Computed values

When Hg3SSe3Te2Zn3 (Cm, No. 8) is calculated with r²SCAN+D3(BJ), the heat of formation is -0.44 eV atom⁻¹.

When CdSnSSe (R-3m) is calculated with PET-MAD-S 1.6 (machine-learned potential) (remark: without LO-TO splitting), the top zone-centre optical mode is 237 cm^-1.